Calculated properties

With r2SCAN, we obtain for the (110) facet of cubic calcium titanium trioxide (Pm-3m, cubic) an IP of 6.55 eV.
Calculations on the (01-12) facet of Mg3SeS2 (P-3m1, trigonal) with r²SCAN+rVV10 yield an IP of 5.21 eV.
Calculations on the (111) facet of monoclinic calcium dicarbide-III with r2SCAN yield an IP of 5.37 eV.
Calculations on the (11-20) facet of InScO3 (P6_3cm, hexagonal) with r2SCAN yield an IP of 6.16 eV.